DFT results

crystal	case	functional	remark	result
the reaction Ru(acac)2(CO)2* → Ru(CH3C(O)CHC(CH2)O)(acac)(CO)2* + H* on Ru(0001) precovered with 5.7 NH per nm²	1.59 nm² cell, acac: acetylacetonate	harmonic transition-state theory on optB88-vdW//rev-vdW-DF2	the same calculation in rev-vdW-DF2 missed its lab check on clean surfaces' barriers; may be too fast, as any rise to the separated fragments isn't counted	log10 of the forward rate constant in s⁻¹ at 200 °C 11.2; log10 of the forward rate constant in s⁻¹ at 300 °C 11.5; log10 of the forward rate constant in s⁻¹ at 400 °C 11.7
the reaction Ir(EtCp)(chd)* + O* → Ir(chd)* + cyclo[C(CH2CH3)(O)CHCHCHCH]* on Ir(100)	chd: 1,3-cyclohexadiene	harmonic transition-state theory on r2SCAN+rVV10//rev-vdW-DF2	the same calculation in rev-vdW-DF2 missed its lab check on barriers; an adsorbed state has a lower form, perhaps behind a barrier; DFT didn't follow the whole path	log10(kf/s⁻¹) at 200 °C, per site at unit coverages 9.9; log10(kf/s⁻¹) at 300 °C, per site at unit coverages 10.3; log10(kf/s⁻¹) at 400 °C, per site at unit coverages 10.6
Rh(cyclo-CCHCHCHCH)(CO)2* → Rh(CO)2* + cyclo-CCHCHCHCH* on Rh(211)	-	harmonic transition-state theory on r2SCAN+rVV10//rev-vdW-DF2	the same calculation in rev-vdW-DF2 missed its lab check on barriers; an adsorbate's ring lies on the surface, and has nearly left its metal; the saddle has no imaginary mode on a rigid slab; the barrier may be too low, as DFT didn't follow the whole path; the slab's lower magnetic state isn't used	log10 of the forward rate constant in s⁻¹ at 200 °C 4.9; log10 of the forward rate constant in s⁻¹ at 300 °C 6.2; log10 of the forward rate constant in s⁻¹ at 400 °C 7.2
*MoO2I → *MoOI + *O over Mo(111)	-	harmonic transition-state theory on optB88-vdW//rev-vdW-DF2	the same calculation in rev-vdW-DF2 missed its lab check on barriers; a pose with a barely broken bond is lower	log10 of the forward rate constant in s⁻¹ at 200 °C 6.1; log10 of the forward rate constant in s⁻¹ at 300 °C 7.4; log10 of the forward rate constant in s⁻¹ at 400 °C 8.2